acid dissociation [Te(C3H2O4)(OH)5]⁻ ⇌ [TeO(C3H2O4)(OH)4]²⁻ + H⁺ in aqueous solution, ligand, in any protonation state: malonate
functional: ωB97M-V/SMD//B3LYP-D4 with 12 explicit outer waters plus a DLPNO-CCSD(T) correction found without them
remark: the same calculation in ωB97M-V/SMD missed its lab check; the method's mean absolute error on like measurements is 1.9 log units
negative base-10 logarithm of the acid dissociation constant at 25 °C: 6.2

Si(111), with one OH on each top Si atom, reaction O-H* + InMe3 → O-InMe2* + CH4 (first ligand exchange), 1.15 nm² cell
functional: r2SCAN+rVV10
remark: this method missed its lab check on barriers
ΔE‡ relative to the adsorbed reactants: 0.61 eV
transition-state energy relative to the separated reactants: -0.23 eV
E_a,rev (from adsorbed products): 1.57 eV
effective activation barrier E_eff (maximum height of any state above any preceding state, desorption included): 0.61 eV

NiO (100) surface, no adsorbates, etch step NF3(g) → F (on 1 Ni) + NF2 (on 1 Ni) (NF3 breaking its N-F bond), 1.38 nm² cell
functional: r2SCAN+rVV10
remark: not checked against measurements; no Hubbard U
reactant adsorption energy before reaction (negative means binding): -0.54 eV
product energy with respect to the separated reactants: -1.28 eV

B-Nb2O5 in C2/c, interstitial Co
functional: r2SCAN
minimum Co–O interatomic distance in charge state +7: 1.76 angstrom
minimum Co–O interatomic distance in charge state +5: 1.74 angstrom
minimum Co–O interatomic distance in charge state +4: 1.79 angstrom
minimum Co–O interatomic distance in charge state +3: 1.87 angstrom
minimum Co–O interatomic distance in charge state +2: 1.92 angstrom
minimum Co–O interatomic distance in charge state +1: 1.96 angstrom

amorphous In-Ga-Zn oxide (In:Ga:Zn = 1:1:4), O atom (bonded to 4 Zn at 1.88 to 2.02 Å), defect-free, quenched sample 6
functional: r2SCAN
remark: such values missed their lab check; a learned potential made the glass
C_Q(¹⁷O): 2.60 MHz
quadrupole asymmetry parameter η: 0.65

Ge–O bond cleavage in Ge(OH)3-OSiH3 (a cluster model of SiGe oxide) by H3PO4 in aqueous solution, 1 further explicit water, etchant at 1 mol/L, associative path
functional: ωB97M-V/C-PCM//B3LYP-D4
remark: this method missed its lab check
G(reactant complex) − G(separated reactants) at 25 °C: 25.4 kJ/mol
Gibbs free energy of the first transition state (Ge-O bond formation) relative to the separated reactants at 25 °C: 10.8 kJ/mol
Gibbs energy change from the separated reactants to the first intermediate (adduct) at 25 °C: 0.6 kJ/mol
free energy of the hydrogen-transfer transition state TS2 with respect to the isolated reactants at 25 °C: 38.6 kJ/mol
free energy of intermediate 2 (an adduct) with respect to the isolated reactants at 25 °C: 25.4 kJ/mol
G_rel of the 3rd TS (Ge-O bond-breaking step, T = 25 °C, zero at isolated reactants): 37.7 kJ/mol

hydroxylated monoclinic HfO2(-111), with 2.3 terminal OH, 2.3 bridging OH and 2.3 H2O per nm², Al atom (in C2H6Al; bonded to 2 C, and to 2 O of the surface) of the adsorbed product of the step O-H* + AlMe3 → O-AlMe2* + CH4, coverage 0.76 per nm²
functional: r2SCAN ΔSCF on r2SCAN+rVV10 geometries
remark: not checked against measurements; the product may have lower forms
Al 2p3/2 CLS (ref. Al bonded to 3 C in TMAl gas): -1.50 eV
initial-state Al 2p3/2 binding energy shift vs. Al bonded to 3 C in gas-phase AlMe3: -0.38 eV
final-state (screening) contribution to the Al 2p3/2 core-level shift relative to Al bonded to 3 C in gaseous AlMe3: -1.12 eV

Ir(111) with a quarter monolayer of O adsorbed at fcc hollows in a (2×2) pattern, C atom (bonded to H and 2 C; one of 4 alike) of intact adsorbed benzotriazole, coverage 0.98 per nm²
functional: PBEsol ΔSCF on r2SCAN+rVV10 geometries
remark: not checked against measurements; a charge-transfer final state, so the main line may lie higher
core-level C 1s binding-energy shift (relative to C bonded to H and 2 C in gaseous benzotriazole, a mean over 4 such atoms, after adding the adsorbate-free surface's work function): -0.52 eV

indium gallium oxide (amorphous, 1 In per 1 Ga), In atom (bonded to 5 O at 2.09 to 2.16 Å), defect-free, quenched sample 8
functional: r2SCAN
remark: such values missed their lab check, which had only other elements; a learned potential made the glass
nuclear quadrupole interaction constant C_Q(¹¹⁵In): 149 MHz
quadrupole asymmetry parameter η: 0.39

aqueous ligand exchange reaction [Hf(OH)6]²⁻ + C6H6O3 → [Hf(C6H5O3)(OH)5]²⁻ + H2O, ligand, in any protonation state: maltolate
functional: ωB97M-V/SMD//B3LYP-D4 with 12 explicit outer waters
remark: not checked against measurements, and ωB97M-V/SMD's mean absolute error on binding constants is 2.5 log units; a structure keeps a stray imaginary mode
log K value for the reaction at 25 °C: 4.8
standard free energy of reaction (ΔG°_r, 25 °C): -27.5 kJ/mol

amorphous InGaZnO_x (In/Ga/Zn molar ratio 1/4/1), Zn atom (neighbours O at 1.94, 1.96, 2.01, 2.14 and 2.23 Å; nearest metal Ga at 2.75 Å), defect-free, quenched sample 6
functional: HSE06 ΔSCF on r2SCAN geometries
remark: not checked against measurements; a learned potential made the glass
Zn 2p BE shift vs. mean Zn BE of the defect-free film: -0.09 eV

a single Ni adatom on Cu(110) under 1.5% of biaxial compression
functional: PBEsol
remark: the same calculation in r2SCAN+rVV10 missed its lab check on metal adatoms
energy of adsorption from the free atom (negative for stable adsorption): -4.481 eV

ScAl7N8 in Cm, Pd on Sc's site, an ordered alloy
functional: r2SCAN with HSE06 band edges
remark: less sure for a partly filled d or f shell; a charge may not be stable; an unsure finite-size correction; the carriers may be the host's own; the host's gap may be too narrow
(+2/+3) charge transition level above the VBM: 0.23 eV
(+2/+3) charge transition level below the CBM: 5.12 eV

unsupported (101) nanosheet comprising 12 cationic layers of orthorhombic Pca21-Hf0.5Zr0.5O2, polar axis c, Hf and Zr in alternate planes, with 1 × (F⁻ added on the positive face and O replaced by F on the negative face) per 37 Å² cell
functional: LDA on r2SCAN+rVV10 geometries
remark: not checked against measurements; the bare film is only metastable
total-energy change from the pristine slab per charge pair introduced at the surfaces, with HF as reactant and H2O as product (negative = exothermic): -4.488 eV

wurtzite BeO in P63mc, Sc on Be's site
functional: r2SCAN
remark: the spin is unsure
number of unpaired spins in charge state +1: 0.0
number of unpaired spins in charge state 0: 1
number of unpaired spins in charge state -1: 2
number of unpaired spins in charge state -2: 1
number of unpaired spins in charge state -3: 0.0
local magnetic moment on the Sc atom in charge state 0, within its PAW sphere: 0.76 μ_B

polar orthorhombic (Pca21) Hf0.5Zr0.5O2 with Tm on 12.5% of the cation sites and compensating vacancies on 3.12% of the O sites, stress-free, one quasi-random Hf14Zr14Tm4O62 cell
functional: r2SCAN
remark: not checked against measurements
B_H: 205 GPa
modulus of rigidity (Hill average): 90 GPa

rhombohedral InGaZnO4 (R3m) with Sb substituting for 25% of the Ga (3.1×10²¹ dopants per cm³), crystal with Ga and Zn in separate layers, periodic array of neutral dopants, at the undoped r2SCAN lattice, site symmetry m, no spin-orbit coupling
functional: TASK on r2SCAN geometries
remark: not checked against measurements
M_rms·V_cell for dopant scattering of electrons (q = 1.12 Å⁻¹, states 2.69 eV from E_c): 75 eV Å³

CHOH(ads) → COH(ads) + H(ads) on HfN(100) with mixed Hf/N termination
functional: RPBE//rev-vdW-DF2
E_TS − E_IS, with the adsorbed reactant as initial state: 1.34 eV

CdTe in F-43m, interstitial Na at the Cd core of the 30° Shockley partial, Burgers vector 1/6⟨112⟩, line along ⟨110⟩, glide plane (111), core structure: glide set, unreconstructed, one defect per 18.5 Å of line
functional: HSE06 on r2SCAN geometries
remark: the same calculation in r2SCAN missed its lab check in Si; only the best place tried, as it's hardly bound or is repelled; includes the potential of a charged line, which depends on the cell
defect–dislocation interaction energy at defect charge q = +1, with attraction counted as positive: -0.10 eV

Ta-O bond-breaking step in wet etching of Ta2O5 (modeled by the TaO(OH)2-OTaO(OH)2 cluster) by liquid water, 4 further explicit waters, in pure water, hydrolysis
functional: PBE0-D3(BJ)/SMD//B3LYP-D4
remark: this method missed its lab check; the metal has fewer neighbors than in many solids, so may react far more easily than its film; the metal may hold too few waters; ωB97M-V's barriers on metals are below measured ones; forms with a further bridge, which can be much lower, were left out
ΔG‡ at 25 °C (maximum rise in G from the reactants or any prior minimum): 61.3 kJ/mol
log10 of the Eyring rate constant per bond (s⁻¹) in pure water at 25 °C: 2.1

amorphous InGaZnO_x (In/Ga/Zn molar ratio 10/1/1), O atom (neighbours In at 2.09 Å (which has 4 O), In at 2.11 Å (6 O), In at 2.14 Å (5 O); 2.74 Å from the defect) at interstitial H (charge -1; as H on metal; nearest metals In at 1.7 Å, In at 2.0 Å, In at 3.1 Å, In at 3.5 Å and Ga at 3.7 Å)
functional: r2SCAN ΔSCF
remark: not checked against measurements; a learned potential made the glass; usually not the lowest form at this charge; without the cell's charged background, about 0.2 eV higher per unit of positive charge
O 1s BE shift vs. mean O BE of the defect-free film: -0.36 eV

InP(110) surface without adsorbates, recoil ejection of P from the surface, kick along the outward normal to the P atom, which has 3 P-In bonds to the surface and lies 0.01 Å below the highest atom, 1.47 nm² cell at 0 K, one trajectory after a recoil of 6.791 eV
functional: r2SCAN molecular dynamics
instantaneous E_k of P in the surface-normal direction at 100.95 fs: 0.69 eV

polar orthorhombic ZrO2 with Sn substituting for 6.25% of the cations, (001) film at +2% biaxial strain, one quasi-random Zr30Sn2O64 cell, single domain, axis 1 the long one and 3 along the polarization as counted from fluorite
functional: r2SCAN+rVV10
remark: not checked against measurements
second-order elastic constant C44: 81 GPa
second-order elastic constant C55: 60 GPa
second-order elastic constant C66: 95 GPa

a Si vacancy near the interface of SiO2 on Si0.5Ge0.5(001) strained to Si, 7.9 Å into the Si0.5Ge0.5 from interface 1, at a site bonded to 2 Ge + 2 Si
functional: r2SCAN
remark: one site in one model; one charge is only metastable; the defect moves or rebonds away from this site; the same calculation in HSE06 missed its lab check
E(-2/-3) − E_V, with E_V of Si0.5Ge0.5: 0.80 eV